DFT results

PBEsol run on Cu in Fm-3m, solute element W at the (111)-oriented free surface, unreconstructed, with the A step (close-packed, with a square microfacet), on the vicinal (557) surface with terraces 12.4 Å wide, one W per 7.6 Å of step, with W in place of a top-layer Cu atom at the step's foot finished: local magnetic moment on W = 0.0 Bohr magnetons